According to HSE06 hybrid DFT, the Sr_Hf–C_O pair in ordered Hf0.5Zr0.5O2 (space group Pc, monoclinic) (polar orthorhombic phase, Hf and Zr in alternate (001) planes, charge +1, spin 1/2, on the O site with 2 Hf and 2 Zr at a mean 2.19 Å, about C1 symmetry, nucleus: Sr with 7 O at 2.26 to 3.08 Å, part of the defect, 3.13 Å from the atom with the most spin) (remark: this charge is never the stable one; the isotropic part lacks core polarization) has an isotropic hyperfine interaction constant A_iso for ⁸⁷Sr of 0.57 MHz and an axial hyperfine constant b(⁸⁷Sr) (with A∥ = a + 2b) of -0.07 MHz.
According to HSE06 hybrid DFT, Ti_ad on free-standing puckered single-layer SnSe (remark: the same atoms are lower as another defect; such sites, shapes and spins missed their lab check) has a Ti height above the top atomic layer in charge state +1 of 0.20 Å, a Ti Bader charge, charge state +1 of 1.24 e, a total spin magnetisation (q = 0) of 2 μ_B, a distance from Ti to the nearest Se atom, charge state q = 0 of 2.53 Å, a Ti height above the top atomic layer in charge state 0 of 0.20 Å and a Ti Bader charge, charge state 0 of 1.11 e.
At the DFT (PBEsol) level, the band of the C-C stretch of CH bonded to two C and Pt (mixed with the bend of CH bonded to two C and Pt; antisymmetric deformation of CH3 bonded to Pt; the highest in wavenumber of 4 such; one mode per cell) at the reacting site after the step Pt(MeCp)Me3 → C9H15Pt* + H* (Pt(MeCp)Me3 dissociates at a C-H bond of the ring's methyl) on Ru(0001), with a quarter layer of O in hcp hollows (2×2) (1.0 nm² cell) (remark: such values missed their lab check in r2SCAN+rVV10; the product may have lower forms) shows a harm. freq. of 1412 1/cm.
According to HSE06-D3(BJ)//r2SCAN+rVV10, the reaction O-SnCl3* + H2O → O-SnCl2(OH)* + HCl (co-reactant's ligand exchange; following O-H* + SnCl4 → O-SnCl3* + HCl; the grafted Sn is bonded to one O of the surface) on α-cristobalite SiO2(101) surface with 4.9 single silanol groups/nm² (periodic cell with a 1.63 nm² cross section) has a post-reaction slab LUMO (vs. vacuum, any volatile product removed) of -3.30 eV.
At the DFT-LDA level, an α-In2Se3-type Ga2Te3 monolayer (in a form with sixfold metals and the middle anion off-centre, on its own relaxed lattice) (remark: not checked against measurements; rough, as the gap is nearly or fully closed; the gap closes away from the polar form, so it's sensitive to the k-mesh; the polar form is unstable) shows a relative energy with respect to the polar structure of 76.17 meV per 5-atom cell.
At the LC-ωPBE-D3(BJ)/SMD//B3LYP-D4 level, the combined attack of HF and H3O⁺ on Ge(OH)3-OH with Ge–O bond breaking in aqueous medium (3 extra explicit H2O, [preassociated etchant] = 1 M, associative mechanism) (remark: this method missed its lab check; the change with temperature is unreliable) shows a lg(k/s⁻¹) per bond from Eyring theory at 80 °C and c(preassociated etchant) = 1 mol/L of 5.5.
According to r2SCAN+rVV10//rev-vdW-DF2, the reaction cyclo[CCH2CH2CHCCH2CHCH]* → cyclo[CCH2CHCHCCH2CHCH]* + H* on Rh(100) (remark: the same calculation in rev-vdW-DF2 missed its lab check) has an activation energy from the adsorbed reactant of 0.35 eV.
According to r2SCAN meta-GGA, monoclinic zirconium oxide (space group P21/c, monoclinic) (baddeleyite structure, a < b < c, β = 99°, (110)[001] shear, all other stress components relaxed) has a ΔV/V_0 at shear strain γ = 1.4% of -0.1 %, a ΔV/V_0 at shear strain γ = 3.5% of -0.3 %, a ΔV/V_0 at shear strain γ = 7% of -0.5 %, a ΔV/V_0 at shear strain γ = 8.8% of -0.6 %, a ΔV/V_0 at shear strain γ = 10.5% of -0.7 % and a ΔV/V_0 at shear strain γ = 12.2% of -0.8 %.
At the ωB97M-V//ωB97X-D3(BJ) level, gaseous Co(NH2)(iPr-amd) (name: amido(N,N'-diisopropylacetamidinato)cobalt) shows a spin multiplicity of the lowest electronic state of 4.
At the transition-state theory on HSE06-D3(BJ)//r2SCAN+rVV10 with a CCSD(T) cluster correction level, the reaction N-H* + AlH3(NEtMe2) → N-AlH2(NEtMe2)* + H2 (first ligand exchange) on β-Si3N4(0001) with 6.0 NH2 and 6.0 NH per nm² (1.50 nm² cell) (remark: r2SCAN+rVV10 missed its lab check on barriers) shows a log10 surface reaction rate constant (s⁻¹, from the adsorbed state, 100 °C) of -1.5, a log10 surface reaction rate constant (s⁻¹, from the adsorbed state, 200 °C) of 1.5, a log10 surface reaction rate constant (s⁻¹, from the adsorbed state, 300 °C) of 3.5 and a log10 surface reaction rate constant (s⁻¹, from the adsorbed state, 400 °C) of 5.0.
At the RPBE//rev-vdW-DF2 level, Al(N(CH3)2)3 adsorbed on Al/Cu-terminated η2-CuAl(001) (axes b < c < a) (remark: the same calculation in rev-vdW-DF2 missed its lab check) shows an adsorption energy E_ads (negative = bound) of -1.33 eV and a formation energy relative to Al(s), CH4(g), NH3(g) and H2(g) of 5.12 eV.
According to RPBE//rev-vdW-DF2, the reaction TiCl4* → TiCl3* + Cl* on Si-terminated C54-TiSi2(111) precovered with 5.9 I per nm² (1.36 nm² cell) (remark: the layer has a lower arrangement that the search missed; any barrier to entering the layer is left out; only an estimate, as no saddle converged) has a transition-state energy referenced to the vapor-phase reactant of 1.13 eV.
According to optB88-vdW//rev-vdW-DF2, the reaction Ir(EtCp)(cod)* → Ir(cyclo[C(CHCH3)CHCHCHCH])(cod)* + H* on Ir(211) precovered with 7.7 CO per nm² (1.82 nm² cell, cod: 1,5-cyclooctadiene) (remark: the same calculation in rev-vdW-DF2 missed its lab check on clean surfaces' barriers; any barrier to entering the layer is left out) has a transition-state energy referenced to the vapor-phase reactant of -1.40 eV.
According to r2SCAN on r2SCAN+rVV10 geometries, an O atom (in C2CoNO3; bonded to N) of the adsorbed product of the step Co(CO)3(NO) → Co(CO)2(NO)* + CO on surface-hydroxylated m-HfO2(-111) (2.3 OH_t and 2.3 OH_br per nm²) (surface coverage 0.76 nm⁻²) (remark: the product may have lower forms) has a Bader charge on O in the ground state of -0.45 e.
According to DFT (PBEsol), CdTe (space group F-43m) (in uniaxial strain normal to (110), lateral lattice held) has a true stress in tension at 1.2% strain of 0.76 GPa, a true stress in tension at 3% strain of 1.80 GPa, a true stress in tension at 6% strain of 3.41 GPa, a true stress in tension at 9% strain of 4.74 GPa, a true stress in tension at 12% strain of 5.78 GPa and a true stress in tension at 15% strain of 6.53 GPa.
At the r2SCAN+rVV10 level, the band of the S-H stretch of hydrogen-bonded SH2 bonded to Zn (one mode per cell) at the reacting site after the step S-H* + HfCl4 → S-HfCl3* + HCl on (110) face of zinc-blende ZnS covered with one H2S per outermost zinc atom, with one in three molecules dissociated into SH and H (lateral cell size 1.2 nm²) (remark: not checked against measurements; the product may have lower forms) shows an IR intensity per cell from the dynamic dipole normal to the surface of 31 km/mol.